Formula, Space group, Theory, Result
C15H14N4O, P21, r2SCAN+rVV10, mean Bader basin volume (C) 10.6 Å³; mean Bader basin volume (H) 6.4 Å³; mean Bader basin volume (O) 14.1 Å³; mean Bader basin volume (N) 13.2 Å³
CaRhO3, P6_322, r2SCAN, mean Bader basin volume (Ca) 12.1 Å³; mean Bader basin volume (Rh) 11.1 Å³; mean Bader basin volume (O) 14.5 Å³
Hf2Ni2Sb, P4/mbm, r2SCAN, mean Bader basin volume (Hf) 14.1 Å³; mean Bader basin volume (Ni) 15.8 Å³; mean Bader basin volume (Sb) 24.0 Å³
C15H12N2O4, P-1, r2SCAN+rVV10, mean Bader basin volume (C) 9.9 Å³; mean Bader basin volume (H) 6.1 Å³; mean Bader basin volume (O) 16.4 Å³; mean Bader basin volume (N) 10.5 Å³